Computed values

monoclinic TiTa8W2 in C2/m; DFT (r2SCAN); compression modulus 206 GPa
monoclinic Sr6CaMg2 in C2/m; DFT (r2SCAN); compression modulus 15 GPa
triclinic C20H30MnN16O4S2 in P-1; r²SCAN+rVV10; compression modulus 14 GPa
Ti4Nb3Bi in P4/mmm; DFT (r2SCAN); compression modulus 120 GPa